crystal & symmetry & system & theory & remark & result \\
\hline
Zr$_{3}$As$_{4}$ & I$\bar{4}$3d & - & PET-OMAD-S (machine-learned potential) & - & Voigt–Reuss–Hill shear modulus 60.52 GPa; modulus of elasticity (Hill average) 155.7 GPa; C$_{11}$ 213.3 GPa; C$_{12}$ 75.83 GPa; C$_{44}$ 55.60 GPa; maximum phonon frequency at Γ (simulation cell) 216.9 1/cm \\
AlZnSbS & R3m & - & r2SCAN meta-GGA & doubtful: the gap is so narrow that the bands may be inverted & average electron effective mass 0.16 mₑ \\
ordered Cs$_{0.75}$K$_{0.25}$LiO & P1 & - & r2SCAN meta-GGA & - & calculated band-gap energy 1.97 eV \\
NiNb$_{4}$ & Fmmm & 4 GPa & r2SCAN meta-GGA & - & volume per atom 16.1 Å³ per atom \\